First-principles data

CaSbO2Cl (P21/m) (+1% biaxial strain in the (001) plane) was studied in DD-r2SCANH+SOC, where its theoretical smallest valence-to-conduction band gap at the same k-point equals 6.019 eV.
Within AM05, τ-MnAl (P4/mmm) is found to have a near-Fermi-level density of states (DOS, window half-width ≈ 0.2 eV) of 0.559 states/eV per atom, a mean Fermi speed of 4.554 10⁵ m/s, a spin polarization P close to the Fermi level of -41.56 % and a largest on-site spin moment of 2.246 μB. In experiments on MnAl (τ, P4/mmm), the ordered moment is 1.94 μB (for Mn).
Within PBEsol, CoNi2Pt3Cu6 (No. 12) is found to have an energy of mixing ΔE_mix (reference states: CoPtCu2 and NiPtCu2, both in space group R-3m) of 6.495 meV atom⁻¹, a Poisson's ratio (Voigt–Reuss–Hill average) of 0.326, a speed of sound (longitudinal, polycrystalline) of 5.000 km/s, an isotropic aggregate V_S of 2.540 km/s and a Debye characteristic temperature from elastic data of 367.1 K.
Within AFQMC, InAl3P4 (No. 25) is found to have a cohesive energy per atom of 4.087 eV per atom.
ScZrSiGeAs2 (No. 25) was studied in HSE06, where its theoretical bandgap equals 0.0 eV.
Ba3Ga2O6 (I4/mmm) was studied in PBEsol, where its bulk modulus B_0 equals 107 GPa.
iodine monobromide (No. 63) was studied in LDA, where its theoretical bandgap equals 1.2 eV.
Ca2Zn3Se4Te (No. 160) was studied in PET-MAD-S 1.6 (machine-learned potential) (remark: without LO-TO splitting), where its highest-frequency Γ mode without LO–TO splitting equals 273 cm⁻¹.